Simulation summary

formula, space group, system, theory, result
RbBrCl2, R-3m, "Te dopant on a Br site (Te_Br), substituted fraction x = 1/12", DFT-HSE06, calculated occupied-unoccupied gap 1.194 eV; net spin magnetisation per cell 1 μB; maximum atom-resolved spin moment 0.588 μB
zinc rhenium oxide ZnRe2O8, P-3m1, "sheet, 1-layer-thick film", HSE06+D3(BJ), calculated electronic band gap 5.58 eV
titanium vanadium molybdenum carbide Ti6VMoC4, R3m, "neutral missing Ti atom (Va_Ti) (site 1 of 2), 24-site supercell", HISS, N(E) within ~0.4 eV of EF 0.397 states/eV per atom
Ca2Pt4ZnSn3, P-4m2, "neutral Zn interstitial, 30-atom cell", optB88-vdW, N(E) within ~0.4 eV of EF 0.454 states/eV per atom
Zr6Zn5In intermetallic, Immm, -, SevenNet-l3i5 (machine-learned potential), wavenumber of the lowest-lying optical phonon at the Brillouin zone centre (negative if imaginary) 65.78 cm-1
CsNaPo, P4/nmm, "(100) surface, 8.0 Å film", DFT-r2SCAN, ionization potential 3.86 eV
Ca3Co4Ga2 intermetallic, C2/m, "(010) surface, 6.1 Å thick film", DFT-r2SCAN, N(E) within ~0.2 eV of EF 0.525 states/eV per atom; spin polarization P close to the Fermi level -21.57 %; maximum atom-resolved spin moment 1.686 μB
TiSSe, Cmc2_1, -, r2SCAN+D3(BJ)-ATM, N(E) within ~0.4 eV of EF 0.289 states/eV per atom
lead scandium bismuth oxide Pb2ScBiO6, R-3, -, DFT-PBEsol, me* 0.54 m_0
Hf2Nb3TiC6, C2/m, "(110) surface, 9.0 Å film", N12, WF 3.11 eV
Cu2HgGeTe2S2, Fmm2, -, DFT-r2SCAN, volume per atom 24.2 Å3/atom
ordered MnAl0.5Ga0.5Ge, Imma, -, DFT-HSE06, N(E) within ~0.4 eV of EF 0.269 states/eV per atom; spin polarization P close to the Fermi level -12.14 %; maximum atom-resolved spin moment 3.949 μB